{"compound": "gaseous Sb(SiMe3)Cl2⁺", "system": "doublet, cation of: dichloro(trimethylsilyl)antimony", "method": "ωB97X-D3(BJ)", "internuclear separation R(Sb–Si) [Å]": 2.754, "r(Sb-Cl) (center to ligand) [Å]": 2.280, "Cl–Sb–Cl angle [°]": 100, "θ(Cl–Sb–Si) [°]": 99}